SiN:H (amorphous, H content 20 at.%, model Si₄₄N₆₂H₂₆), reaction Si-H + H2O → Si-OH + H2 of one molecule with one Si-H bond, at one Si–H bond of length 1.49 Å chosen for a low saddle-point energy, with nearest neighbours 1 H and 3 N for the attacked atom and 1 Si for the leaving atom; r²SCAN+rVV10 (remark: this method missed its lab check on reaction energies; the glass is a bond-switching model); reaction energy E_rxn (w.r.t. the isolated molecule and bare glass, by-product outgassed, negative if downhill): -1.41 eV
monoclinic ZrO2 (P21/c), Ca on Zr's site, charge -2, atom: O with 2 Zr at 1.97 to 2.06 Å and 1 Ca at 2.22 Å, 2.2 Å from the defect; PBEsol ΔSCF on r²SCAN geometries (remark: such values missed their lab check); O 1s binding energy shift with respect to the corresponding site in the pristine bulk: -0.83 eV; O 1s core-level binding energy shift relative to the average over O sites in the perfect crystal: -1.06 eV
freestanding (1̄01)-oriented monoclinic HfO₂ (P21/c) thin film with a thickness of 8 cation layers, H₂O uptake: 1 per 35 Å² per face; LDA on r²SCAN+rVV10 geometries (remark: not checked against measurements); relative energy (references: bulk monoclinic P21/c and free H₂O, 0 K): 213.1 meV per cation
clean W(110), reaction [C4H12NSi]* + MoCp2H2 → H* + [C4H12NSi]MoH(C5H5)2* (MoCp2H2 = bis(cyclopentadienyl)dihydridomolybdenum) at a full inhibitor layer of bis(dimethylamino)dimethylsilane (bound by SiMe2(NMe2)2 → SiC4H12N* + C2H6N*; 1.3 per nm²), simulation cell cross-section 1.48 nm²; optB88-vdW//r²SCAN+rVV10 (remark: not checked against measurements; other bonds change too); reaction energy to the adsorbed products, relative to the separated reactants: 0.22 eV
amorphous InGaZnO4 of low density (5.53 g/cm³), O atom (bonded to 2 In and 1 Zn; 2.87 Å from the defect) at an O vacancy holding one H (charge +1; as H on metal; the missing O was bonded to 2 In and 1 Ga; nearest metals In at 2.0 Å, In at 2.2 Å, Ga at 2.9 Å, Ga at 3.1 Å and Zn at 3.2 Å); r2SCAN (remark: such values missed their lab check; a learned potential made the glass); C_Q (e²qQ/h) of ¹⁷O: 5.75 MHz; ηQ: 0.25
gaseous BBr3(thf), name: tribromo(tetrahydrofuran)boron; ωB97X-D3(BJ); minimum B–Br distance between central atom and ligand: 1.978 Å; longest B–Br distance from the central atom to a ligand: 2.002 Å; R_B–O: 1.560 Å; bond angle ∠(Br–B–Br): 112 deg; minimum Br-B-O angle: 106 deg; ∠(Br–B–O)_max: 107 deg
polar orthorhombic (Pca21) HfO2 with Si on 6.25% of the cation sites, with the dopants filling adjacent cation planes in turn, normal to the polar phase's b axis, stress-free, Hf30Si2O64 cell, uniform polarization reversal through the tetragonal structure; r²SCAN+rVV10; transition-state volume per cation: 33.06 Å^3; calculated Eg (at the transition state): 4.98 eV
dicobalt hexacarbonyl tert-butylacetylene adsorbed on β-Si3N4(0001) with 6.0 NH2 and 6.0 NH per nm², coverage 0.67 per nm², intact; RPBE-D3//r²SCAN+rVV10 (remark: not checked against measurements); Ead (negative values indicate attraction to the surface): -0.90 eV
the reaction CCHCHC* → 2 CHC* on Ru(10-15); optB88-vdW//rev-vdW-DF2 (remark: not checked against measurements); reaction energy for separately adsorbed reactants and products: -0.54 eV
an adlayer of CH3 on Pt(111), 1.29 nm² cell; rev-vdW-DF2; integral adsorption energy per adsorbate at 0.8 nm⁻² (negative if bound): -2.28 eV; integral adsorption energy per adsorbate at 3.1 nm⁻² (negative if bound): -2.26 eV; integral adsorption energy per adsorbate at 4.7 nm⁻² (negative if bound): -2.24 eV; integral adsorption energy per adsorbate at 6.2 nm⁻² (negative if bound): -2.20 eV; integral adsorption energy per adsorbate at 7.8 nm⁻² (negative if bound): -2.11 eV; integral adsorption energy per adsorbate at 9.3 nm⁻² (negative if bound): -1.97 eV
monolayer WSe₂ sandwiched between two MoSe₂ monolayers in AbA BcB CbC registry (lettered from the bottom), stacking written from the bottom layer up, anion sites capitalized, lattice mismatch fully accommodated by strain; r²SCAN+rVV10 (remark: not checked against measurements); layer-projected weight of the conduction band minimum (CBM) on layer 2 from the bottom: 0.00 %; layer-projected weight of the conduction band minimum (CBM) on layer 3 from the bottom: 0.00 %
cyclo[CH2CH2CH2CH2CH2CH2] adsorbed on Ir(111); r²SCAN+rVV10//rev-vdW-DF2 (remark: the same calculation in rev-vdW-DF2 missed its lab check); adsorption energy, with more negative values meaning stronger binding: -0.91 eV; ΔEf [CH₄(g)/H₂(g) reference]: 3.43 eV
pre-reaction complex of the gas-phase ligand exchange SnCl₂ + Zn(C₂H₅)₂ → Sn(C₂H₅)Cl + Zn(C₂H₅)Cl, S = 0; ωB97X-D3(BJ); r_Sn–Cl (bond cleaved in the reaction): 2.37 Å; Mayer bond order of the Sn–Cl bond broken in the reaction: 0.93; r_Zn–C (bond cleaved in the reaction): 1.98 Å; Mayer bond order of the Zn–C bond broken in the reaction: 0.93; distance between the Sn and C atoms that become bonded in the reaction: 3.80 Å; Sn–C Mayer BO (bond made in the reaction): 0.00
SiBr₄ adsorbed on the (101̄2) facet of NbSi₂ with Si as the terminating layer; detailed balance with unit sticking on rev-vdW-DF2 (remark: this method missed its lab check on binding energies); log10 k_des (s⁻¹) at 200 °C: 11.8; log10 k_des (s⁻¹) at 300 °C: 12.6; log10 k_des (s⁻¹) at 400 °C: 13.0
electron-attachment-induced SH loss from gas-phase AlCl(SH) giving AlCl⁻; r²SCAN-D4//ωB97X-D3(BJ) (remark: not checked against measurements); thermochemical threshold Eth(0 K): 1.98 eV
the reaction HCOO* → HCO* + O* on Ni(111); r²SCAN+rVV10//rev-vdW-DF2 (remark: not checked against measurements); reaction energy for separately adsorbed reactants and products: 0.49 eV
TaC (Fm3̄m), stretched along [100], otherwise unconstrained; r2SCAN; transverse strain perpendicular to the loading direction and to [010] at 1% tensile strain: -0.1 %; transverse strain perpendicular to the loading direction and to [010] at 2.5% tensile strain: -0.3 %; transverse strain perpendicular to the loading direction and to [010] at 5% tensile strain: -0.7 %
zincblende Si₀.₅Ge₀.₅, substitutional Hg on the Si site, an ordered alloy, charge -2, atom: Ge with 3 Si at 2.37 Å and 1 Hg at 2.51 Å, 2.5 Å from the defect; HSE06 ΔSCF on r²SCAN geometries (remark: such values missed their lab check; one k-point can split like atoms by about 0.3 eV); Ge 2p binding energy shift with respect to the pristine bulk: -1.16 eV
Ge, substitutional B impurity complexed with a substitutional As impurity, charge-state-specific ground-state geometry; DD-r²SCAN; relaxation volume of the defect with charge 0: -21.1 Å^3; formation energy sensitivity to equibiaxial tensile strain in the (001) plane for the defect with charge 0, ∂E_form/∂ε: 127 meV/%; lowest slope of formation energy vs. tensile strain among defect orientations, uniaxial stress along [110], charge 0: 61 meV/%; rate of change of the formation energy with uniaxial-stress tensile strain along [110], q = 0, highest value over orientations: 63 meV/%
the gas-phase dissociation SiMe(OSiH3)⁻ → SiMe⁻ + SiH3O; ωB97M-V//ωB97X-D3(BJ) (remark: not checked against measurements); ΔE_diss(0 K): 4.99 eV
amorphous SiO₂ surface bearing 4.1 OH groups per nm², reaction O-H* + Ru(EtCp)2 → O-Ru(EtCp)* + EtCpH (Ru(EtCp)2 = bis(ethylcyclopentadienyl)ruthenium) at a full inhibitor layer of (dimethylamino)trimethylsilane (bound by SiMe3(NMe2) + H* → SiC3H9* + C2H7N; 2.8 per nm²), simulation cell cross-section 1.45 nm²; r²SCAN+rVV10 (remark: an unconfirmed saddle; one patch of a glass that a learned potential made; the slab has a lower form); Bader atomic charge of the O atom taking part in the reaction, at the transition state: -1.44 e; Bader atomic charge of the H atom taking part in the reaction, at the transition state: 0.40 e; Bader atomic charge of the Ru atom taking part in the reaction, at the transition state: 0.78 e; Bader atomic charge of the C atom taking part in the reaction, at the transition state: -0.19 e
oxygen vacancy in amorphous In–Ga–Zn–O (In:Ga:Zn = 4:1:1), EF at the CBM, referenced to ½O₂; HISS (remark: a learned potential made the glass; not checked against measurements; some of its traps are shallow in r2SCAN, and may ionise in a larger cell); site-to-site standard deviation of the formation energy in charge state 0: 0.31 eV
bare Co(0001), bis(ethylcyclopentadienyl)ruthenium adsorbed on a full inhibitor layer of acetic acid (bound by AcOH → C2H3O2* + ½ H2; 6.8 per nm²), less one molecule per cell,, 1.47 nm² cell; transition-state theory on optB88-vdW//r²SCAN+rVV10 (remark: not checked against measurements; with estimated vibrations); log10 of the rate coefficient for molecular desorption in s⁻¹ at 150 °C: 6.4; log10 of the rate coefficient for molecular desorption in s⁻¹ at 250 °C: 8.7; log10 of the rate coefficient for molecular desorption in s⁻¹ at 350 °C: 10.2
CH₃NC(CH₃)NCH₂ adsorbed on Ni-terminated δ-Ni₂Si(100) (axes b < a < c); RPBE//rev-vdW-DF2 (remark: the same calculation in rev-vdW-DF2 missed its lab check on binding energies); harmonic ΔG_ads at 200 °C, 10 Pa: 0.00 eV; harmonic ΔG_ads at 300 °C, 10 Pa: 0.30 eV; harmonic ΔG_ads at 400 °C, 10 Pa: 0.59 eV